Q: What does r²SCAN give for sulfur at the Σ13 (431)[-111] symmetric tilt boundary of body-centered cubic Mo (minimum-energy interstitial configuration, one solute per 1.01 nm²) (remark: this method missed its lab check)?
A: The solute segregation energy, referenced to a substitutional site in bulk Mo (negative values favour segregation) is -2.10 eV.